{"formula": "Pt3Ni3GeSi2", "sg": "I-4m2", "case": "-0.75% biaxial strain in the (001) plane", "xc": "PBE", "computed Eg [eV]": 0.00}
{"formula": "B2 sodium iodide", "xc": "PBEsol", "direction-averaged hole mass mh (harmonic mean) [m0]": 0.771}